Simulation summary

Formula & Space group & Functional & Volume [Å³/atom] \\
\hline
Ba2ThSe6 & I41/amd & r2SCAN+rVV10 & 30 \\
Al2SiS & I-42d & r2SCAN & 22 \\